Ti2NbSi (space group I-4, #82) was studied in DFT (r2SCAN), where its root-mean-square band velocity at EF equals 1.32 10⁵ m/s. YFe2H (space group C2/m, #12) was studied in DFT (r2SCAN), where its root-mean-square band velocity at EF equals 3.99 10⁵ m/s and its ω_p²(majority spin) − ω_p²(minority spin) equals 5.4 eV². Within DFT (r2SCAN), Ni11P5 (space group P1, #1) is found to have a root-mean-square band velocity at EF of 2.35 10⁵ m/s. Within DFT (r2SCAN), Nb4NiSn2Si (space group I4/mcm) is found to have a root-mean-square band velocity at EF of 2.36 10⁵ m/s. RhSn2 (space group I4/mcm) was studied in DFT (r2SCAN), where its root-mean-square band velocity at EF equals 7.17 10⁵ m/s. Ti7Ru4Cu4 (space group I4/mmm, #139) was studied in DFT (r2SCAN), where its root-mean-square band velocity at EF equals 3.59 10⁵ m/s and its intermediate plasma frequency ωp normalized to the smallest ωp equals 4.1. Within DFT (r2SCAN), TaIr (space group P4/mmm, #123) is found to have a root-mean-square band velocity at EF of 7.27 10⁵ m/s. Within DFT (r2SCAN), YAuAl (space group Pnma) is found to have a root-mean-square band velocity at EF of 4.42 10⁵ m/s. Zr2InN (space group P63/mmc) was studied in DFT (r2SCAN), where its root-mean-square band velocity at EF equals 4.68 10⁵ m/s and its intermediate plasma frequency ωp normalized to the smallest ωp equals 1.1. Within DFT (r2SCAN), L12 TiRh3 is found to have a root-mean-square band velocity at EF of 4.92 10⁵ m/s. ScFeB2 (space group Pnma, #62) was studied in DFT (r2SCAN), where its root-mean-square band velocity at EF equals 2.02 10⁵ m/s. Within DFT (r2SCAN), Pa5Si3 (space group P63/mcm, #193) is found to have a root-mean-square band velocity at EF of 1.94 10⁵ m/s. Within DFT (r2SCAN), Ta2Mo (space group P-3m1, #164) is found to have a root-mean-square band velocity at EF of 5.35 10⁵ m/s. Y3Sc3ReTe2 (space group P-62m, #189) was studied in DFT (r2SCAN), where its root-mean-square band velocity at EF equals 2.17 10⁵ m/s and its plasma frequency anisotropy ωp,max/ωp,min equals 1.21. ZrMnGe (space group Pnma, #62) was studied in DFT (r2SCAN), where its root-mean-square band velocity at EF equals 2.31 10⁵ m/s and its ω_p²(majority spin) − ω_p²(minority spin) equals 0.0 eV². NiBi2 (space group C2/m) was studied in DFT (r2SCAN), where its root-mean-square band velocity at EF equals 5.65 10⁵ m/s and its intermediate plasma frequency ωp normalized to the smallest ωp equals 1.2.